[DFT-PBEsol] Cu at the Al Σ3 (111)[1-10] symmetric tilt GB (fcc), one solute per 0.83 nm² of boundary area (remark: the same calculation in r2SCAN missed its lab check): segregation energy at the most stable site, relative to a substitutional site in bulk Al (negative = favorable segregation) = 0.01 eV